Computed values

crystal, space group, system, theory, remark, result
Ru, -, +1% (0001) biaxial strain, DFT (PBEsol), without LO-TO splitting, top optical phonon 269 cm-1
Mn2Sb, "P4/nmm, tetragonal", ferromagnetic (100) sheets with alternating magnetization, DFT (PBE), doubtful: it includes the strain energy of another functional's geometry, energy relative to the ferromagnetic start 47.75 meV per Mn atom